Compound  Symmetry  Theory  Result  measured
Ba2FeSnO6  P4/mmm  r²SCAN+U  compression modulus 153 GPa  -
PbCoRuO₆  P312  r²SCAN+U  Fermi-level DOS including spin-orbit effects 0.13 per eV per atom  -
TaNb₂W  P4/mmm  r²SCAN  Fermi-level DOS including spin-orbit effects 1.10 per eV per atom; E_coh with spin-orbit coupling 6.95 eV/atom  -
RbNa₆BiO₆  R3̄m  r²SCAN  hull distance 36 meV per atom; cohesion energy 3.31 eV/atom; crystal density 4.27 g/cc; formation energy per atom including spin-orbit coupling -1.383 eV/atom  -
ZnNi(CN)4  P42/mcm  HSE  calculated bandgap 5.3 eV  -
12R-Ba₄ZrRu₃O₁₂  -  r²SCAN shifted to the HSE06 gap  RI (long-wavelength limit) 2.87; high-frequency dielectric constant 8.26; index of refraction at 589 nm 2.07; double refraction at long wavelengths 1.174; birefringence at a wavelength of 589 nm 0.293; optical absorption edge at 1 μm⁻¹ (direct transitions only) 1.40 eV  -
Nb3VMo  C2/m  r²SCAN  shortest Nb–Mo distance 2.70 Å; minimum V–V interatomic distance 2.71 Å  -
MgAl₂O₄ (magnesium aluminium oxide)  Imma  r²SCAN shifted to the HSE06 gap  RI (long-wavelength limit) 1.68; high-frequency dielectric constant 2.82; index of refraction at 589 nm 1.69; double refraction at long wavelengths 0.002; birefringence at a wavelength of 589 nm 0.002; Abbe value 78  MgAl2O4 (Fd-3m): electronic permittivity 2.96 (square of refractive index); MgAl2O4 (spinel, Fd-3m): refractive index 1.723 (at 589 nm, approximate value)
Nb₂Co₃Rh₃  Pmmm  r²SCAN  volume 13 Å3/atom  -
Cr₂RhTe₄  Fdd2  r²SCAN  Cr magnetic moment 3.39 μB; Rh magnetic moment 0.27 μB  -
CrNpO₄(OH)₂  P1̄  r²SCAN  net magnetic moment μ 0.3 μB per atom  -
Y₂CrPt₄Ge₃  P4̄m2  r²SCAN  formation energy from the elements -0.9 eV/atom  -